DFT (r2SCAN) predicts that Zr3Be2Si2Bi2 (P-3m1, trigonal) has an enthalpy of formation of -0.58 eV/atom. DFT (r2SCAN) predicts that Zn2Al2Se5 (P21, monoclinic) has an enthalpy of formation of -0.93 eV/atom. DFT (r2SCAN) predicts that K4Ba(CN2)2S (I4/mmm, tetragonal) has a K0 of 44 GPa. DFT (r2SCAN) predicts that RbNa2Al4Ti6N13 (P-3m1, trigonal) has a crystal density of 4.11 g/cm^3, an energy above the convex hull of competing phases of 58 meV per atom and a cohesive energy per atom of 5.59 eV/atom. DFT (r2SCAN) gives Pb2Ni2O7 (Fd-3m, cubic) a shear modulus of elasticity of 50 GPa and a Young's modulus (Y) of 137 GPa. DFT (r2SCAN) gives CaBiOBr2F (P4/nmm, tetragonal) a crystal density of 5.75 g/cm^3, an energy above the convex hull of competing phases of 2 meV per atom and a cohesive energy per atom of 4.05 eV/atom. DFT (r2SCAN) predicts that the (111) surface of Ba3SrCa2Mo2O12 (P-4m2) has a γ_surf of 1.02 J m-2. DFT (r2SCAN) predicts that RbHf2N3 (P-3m1, trigonal) has an enthalpy of formation of -1.55 eV/atom. the study of adsorption in HSE06+D4 (starting from r2SCAN's structures) predicts that a (001) slab of Sc2NiAs (Pmmn, orthorhombic) (remark: on one of two sides that nearly tie) has an energy change on oxygen adsorption using the HSE06 hybrid functional with Grimme's D4 dispersion of 0.24 eV. DFT (r2SCAN) predicts that a (001) slab of Y2RuIr (Pmma, orthorhombic) has a r2SCAN energy change on adsorption of CH4 without dissociation of -0.14 eV. r2SCAN+rVV10 gives a (111) slab of NiIrGe2 (Pmc21, orthorhombic) (no spin) a γ_surf of 1.98 J m-2. r2SCAN+U predicts that a (101) slab of anatase (titania) (on: cation) has an adsorption energy of H2O at a cation site of -0.88 eV, an adsorption energy of NH3 at a cation site of -1.05 eV and a cation-site adsorption energy of H2O relative to that of NH3 of 0.17 eV. DFT (r2SCAN) predicts that La2Tm3Ru2 (P-1, triclinic) has a volume of 26.5 A^3/atom. r2SCAN+rVV10 predicts that a (111) slab of Zn2GaGeSiAs5 (C2221, orthorhombic) (remark: may be polar) has a γ_surf of 0.96 J m-2. HSE06+D3 predicts that ordered Cs0.5Rb0.5InTe2 (I-4, tetragonal) has a net spin moment of 0.00 μB/atom. hybrid DFT (HSE06) gives Hg35CdO35(O3) (P1) a net spin moment of 0.00 μB/atom. DFT (r2SCAN) gives Na7Bi2Nb5O21 (R-3, rhombohedral) a shear modulus of elasticity of 40 GPa and a Young's modulus (Y) of 103 GPa. DFT (r2SCAN) gives Mo5PtGe2 (I4/mcm) a net spin moment of 0.00 μB/atom. derived from HSE06, and from the study of self-trapping (r2SCAN, with the carrier's self-interaction removed) gives ordered Rb0.5Li0.5O (C2/m, monoclinic) a calculated band gap Eg less the depth of the STH state of 2.03 eV. hybrid DFT (HSE06) gives Cu2B3N3I2 (P321, trigonal) a calculated Eg of 3.34 eV. DFT (r2SCAN) predicts that a (11-26) slab of CaLaSb2 (R-3m, rhombohedral) has a γ_surf of 0.52 J m-2. DFT (r2SCAN) gives La3NdO6 (Ia-3, cubic) (remark: 4f levels left out) a calculated Eg of 3.67 eV. DFT (r2SCAN) predicts that a (100) slab of Ba15GdMnSc15O40 (P1, triclinic) has a γ_surf of 1.06 J m-2. DFT (r2SCAN) gives ordered TlMg6Cd2In0.5Al0.5Se9 (P1, triclinic) a shear modulus of elasticity of 17 GPa and a Young's modulus (Y) of 46 GPa.